DFT results

DFT-r2SCAN gives the (010) surface of Ho3Pt (Pnma) (ending in Ho over HoPt) a work function of 2.93 eV.
DFT-r2SCAN gives a (101)-oriented surface of GaAg2Ca5 (I4/mcm) (outermost layer Ca, subsurface Ca and Ag) a work function of 2.62 eV.
DFT-r2SCAN gives a (111)-oriented surface of GaCoFeTa (F-43m) (outermost layer half a layer of Fe, subsurface Ga) a work function of 3.92 eV.
DFT-r2SCAN predicts that a (111)-oriented surface of SnAgLi2 (F-43m) (outermost layer Li, subsurface Ag) has a work function of 2.87 eV.
DFT-r2SCAN gives a (100)-oriented surface of Ge3Se4 (C2/m) (outermost layer 2 Se, subsurface Ge) a work function of 5.39 eV.
DFT-r2SCAN gives a (111)-oriented surface of B2 AlIr (outermost layer Ir, subsurface Al) a work function of 4.78 eV.
DFT-r2SCAN gives a (001)-oriented surface of Ga3Rh (P42/mnm) (outermost layer 1.5 Ga (out of 2 Ga), subsurface RhGa) a work function of 4.27 eV.
DFT-r2SCAN predicts that the (110) surface of Fe5B3 (I4/mcm) (ending in 2 Fe over Fe2B2) has a work function of 4.29 eV.
DFT-r2SCAN predicts that a (210)-oriented surface of NiPS (P213) (outermost layer S (out of PS), subsurface Ni, P (out of PS) and PS) has a work function of 5.25 eV.
DFT-r2SCAN gives the (110) surface of CaPb3 (Pm-3m) (ending in CaPb over 2 Pb) a work function of 3.07 eV.
DFT-r2SCAN gives a (010)-oriented surface of ε-InAu3 (outermost layer half a layer of AuIn, subsurface 2 Au) a work function of 4.66 eV.
r2SCAN+rVV10 gives the (0001) surface of Th5Bi3 (P63/mcm) (ending in 2 Th over Th3Bi3) a work function of 3.15 eV.
DFT-r2SCAN gives a (110)-oriented surface of RhCo2YSi2 (Imma) (outermost layer half a layer of Rh, subsurface Si) a work function of 4.39 eV.
DFT-r2SCAN predicts that the (100) surface of ScV2Al20 (Fd-3m) (ending in 2 Al over 4 Al (out of ScAl4) and 2 Al) has a work function of 4.57 eV.
DFT-r2SCAN gives the (010) surface of MnV3(PO4)4 (Pm) (ending in 2 O over MnVP2O4) a work function of 6.23 eV.
DFT-r2SCAN gives a (100)-oriented surface of InCu4Ca (F-43m) (outermost layer Ca, subsurface 2 Cu) a work function of 2.42 eV.
DFT-r2SCAN predicts that a (010)-oriented surface of Pd2Y7Se2 (Imm2) (outermost layer half a layer of YSe2, subsurface Y) has a work function of 3.28 eV.